First-principles data

hydrogen-terminated silicon (110) with one hydrogen atom on each outermost silicon atom, surface Si atom (bonded to 3 Si, and to O of the adsorbate; 0.1 Å above the adsorbate-free surface's top heavy atom) beside reacted hexafluoroacetylacetone (enol) (turned into C5H3F6O2 (with H from the slab, on Si)), coverage 0.80 per nm² by HSE06 ΔSCF on r2SCAN+rVV10 geometries (remark: its lab check passed, but had no case like this; other products may be lower) -> binding energy E_b of the silicon 2p3/2 level with respect to the vacuum level of the surface without adsorbates (calibrated to one measured line) 105.01 eV, Si 2p3/2 BE shift from the substrate signal 1.05 eV
(101) surface of α-cristobalite SiO2 with a single-silanol density of 4.9 nm⁻², Si atom (in C4H12NOSi; bonded to H, O and N, and to O of the surface) of the adsorbed product of the step O-SiH2(NHtBu)* + OH → O-SiH(NHtBu)(OH)* + H (earlier: SiH2(NHtBu)2 binds at O-H and loses NHtBu as tBuNH2), coverage 0.61 per nm² by HSE06 ΔSCF on r2SCAN+rVV10 geometries (remark: its lab check passed, but had no case like this; the product may have lower forms) -> binding energy E_b of the silicon 2p3/2 level with respect to the vacuum level of the surface without adsorbates (calibrated to one measured line) 107.74 eV, Si 2p3/2 BE shift from the substrate signal -0.95 eV
bare AlN(10-10), Si atom (in H7NSi3; bonded to 2 H and N, and to N of the surface; one of 2 alike) of reacted trisilylamine (split into H7NSi3 (on N) and 2 × H (on Al)), coverage 1.08 per nm² by PBEsol ΔSCF on r2SCAN+rVV10 geometries (remark: its lab check passed, but had no case like this; other products may be lower) -> binding energy E_b of the silicon 2p3/2 level with respect to the vacuum level of the surface without adsorbates (calibrated to one measured line) 106.48 eV
bare, unpassivated (10-10) GaN, Si atom (bonded to 3 C and Cl) of intact adsorbed SiMe3Cl, coverage 1.01 per nm² by PBEsol ΔSCF on r2SCAN+rVV10 geometries (remark: its lab check passed, but had no case like this; at best metastable, as a reacted form is lower) -> binding energy E_b of the silicon 2p3/2 level with respect to the vacuum level of the surface without adsorbates (calibrated to one measured line) 106.69 eV
bare, unpassivated (100) TiN, Si atom (in SiH3; bonded to 3 H, and to 2 Ti of the surface) of the adsorbed product of the step SiH3(NiPr2) → SiH3* + NiPr2*, coverage 0.86 per nm² by RPBE ΔSCF on r2SCAN+rVV10 geometries (remark: its lab check passed, but had no case like this; the product may have lower forms) -> Si 2p3/2 core-level binding energy relative to E_F (calibrated against one experimental peak) 99.85 eV
bare (001) surface of monoclinic HfO2, Si atom (in H7NSi3; bonded to 2 H and N, and to O of the surface; one of 2 alike) of reacted trisilylamine (split into H8NSi3 (on Hf and O) and H (on Hf)), coverage 0.95 per nm² by HSE06 ΔSCF on r2SCAN+rVV10 geometries (remark: its lab check passed, but had no case like this; the surface is metastable, as it has a lower form; other products may be lower) -> binding energy E_b of the silicon 2p3/2 level with respect to the vacuum level of the surface without adsorbates (calibrated to one measured line) 107.02 eV
bare Si0.5Ge0.5(100), with buckled dimers (p(2×2)), surface Si atom (bonded to 3 Ge, and to Cl of the adsorbate; 0.6 Å below the adsorbate-free surface's top heavy atom) beside intact adsorbed TaCl5, coverage 0.82 per nm² by PBEsol ΔSCF on r2SCAN+rVV10 geometries (remark: its lab check passed, but had no case like this; one random arrangement of the alloy; partly dissociated, with a bond stretched by over 18%) -> binding energy E_b of the silicon 2p3/2 level with respect to the vacuum level of the surface without adsorbates (calibrated to one measured line) 104.93 eV, Si 2p3/2 BE shift from the substrate signal 0.64 eV
CoSi2(111) without adsorbates, its outer trilayer consisting of one Co plane between two Si planes, surface Si atom (bonded to 3 Co and 2 Si, and to I and Hf of the adsorbate; level with the adsorbate-free surface's top heavy atom; one of 2 alike) beside reacted HfI4 (split into HfI3 (on Co and Si) and I (on Co and Si)), coverage 0.91 per nm² by PBEsol ΔSCF on r2SCAN+rVV10 geometries (remark: its lab check passed, but had no case like this; other products may be lower) -> Si 2p3/2 core-level binding energy relative to E_F (calibrated against one experimental peak) 99.44 eV, Si 2p3/2 BE shift from the substrate signal -0.13 eV